{"formula": "interstitial proton bonded to nitrogen at a (10-10)-oriented 180° domain wall of wurtzite AlN", "case": "the zigzag inversion boundary IDB*, charge +1, one defect per 185 Å² of wall, wall moving held flat", "xc": "LDA on r2SCAN+rVV10 geometries", "remark": "not checked against measurements", "energy barrier for moving the defect-free domain wall over the same wall area [eV]": 5.791}
{"formula": "Y_Hf defect at the head-to-tail 90° (011) domain wall in Pca21 Hf0.5Zr0.5O2", "case": "a twin that exchanges b and c, by the operation (a,c,b), cations ordered in planes that alternate along a, charge -1, defect at (0, 0, 0) of the non-polar parent's cell, one defect per 75 Å² of wall, wall moving with oxygen staying in its cation tetrahedron", "xc": "PBEsol on r2SCAN+rVV10 geometries", "remark": "not checked against measurements", "energy barrier for moving the defect-free domain wall over the same wall area [eV]": 0.068}
{"formula": "missing O atom at the (010) 180° domain wall of ferroelectric orthorhombic Hf0.5Zr0.5O2 (space group Pca2₁)", "case": "with the tetragonal pattern reversed and the polar layers in register, which is locally Pbca, cations ordered in planes that alternate along c, charge +2, defect at (0.25, 0.75, 0.25) of the non-polar parent's cell, 3-fold O site, one defect per 53 Å² of wall, wall moving with oxygen crossing the cation plane", "xc": "r2SCAN on r2SCAN+rVV10 geometries", "remark": "not checked against measurements", "energy barrier for moving the defect-free domain wall over the same wall area [eV]": 0.774}
{"formula": "substitutional La on the Zr site with a paired O vacancy at the 180° domain boundary on the (100) plane in polar Pca2₁ ZrO2", "case": "with the tetragonal pattern reversed and the polar layers in register, charge +1, defect at (0, 0, 0) and (0.25, -0.25, 0.25) of the non-polar parent's cell, 3-fold O site, one defect per 51 Å² of wall, wall moving with oxygen crossing the cation plane", "xc": "r2SCAN on r2SCAN+rVV10 geometries", "remark": "not checked against measurements", "energy barrier for moving the defect-free domain wall over the same wall area [eV]": 0.071}